Formula & Case & Method & Remark & Nearest-neighbor distance from the molecule's Hf to surface O [angstrom] & Nearest-neighbor distance from the molecule's N to surface Ga [angstrom] & Nearest-neighbor distance from the molecule's N to surface H [angstrom] & Adsorption-induced elongation of the molecule's longest-stretched Hf-N bond [%] & net Bader charge of the adsorbed molecule [e] \\
\hline
amorphous InGaZnO₄ with 6.9 OH/nm² & (cyclopentadienyl)tris(dimethylamido)hafnium adsorbed, simulation cell cross-section 1.16 nm² & r2SCAN+rVV10 & one patch of a glass that a learned potential made; the slab has a lower form & 2.13 & 1.99 & 1.66 & 13 & 0.17 \\